RhO2 contact on GaN (000-1) by r2SCAN → specific interface energy γi -1.59 J/m2
HfAl3 contact on O-terminated diamond (001) by r2SCAN → specific interface energy γi -3.55 J/m2
CaGe contact on SiGe (001) by r2SCAN → specific interface energy γi 0.65 J/m2
NiAl contact on CdTe (001) by r2SCAN → specific interface energy γi 1.33 J/m2
IrSi on Si(001), with segregated Zr by r2SCAN → specific interface energy γi 0.88 J/m2
RhIn contact on AlN (0001) by r2SCAN → specific interface energy γi 2.02 J/m2
ZrAs contact on AlN (0001) by r2SCAN → specific interface energy γi 2.15 J/m2
Y3Si5 contact on Si (111), with Cl segregated at the interface by r2SCAN → specific interface energy γi -0.01 J/m2
PdCu contact on 6H-SiC (000-1) by r2SCAN → specific interface energy γi 1.02 J/m2
Bi contact on 3C-SiC (001) by r2SCAN → specific interface energy γi 1.57 J/m2
TaSi2 contact on InGaAs2 (001) by r2SCAN → specific interface energy γi 1.44 J/m2
Er2Pt contact on 3C-SiC (001) by r2SCAN → specific interface energy γi 1.56 J/m2